tetragonal MgGaAlS4 [I-4, tetragonal]; DFT (r2SCAN); Raman shift Δν̃ of the most intense peak: 214 cm^-1; area percentage of the strongest Raman peak: 58; scattering efficiency per unit path length and solid angle of the strongest Raman peak: 580 ×10⁻⁹ per cm per sr; total Raman efficiency S_tot: 1000 ×10⁻⁹ per cm per sr; ⟨ε_∞⟩: 4.51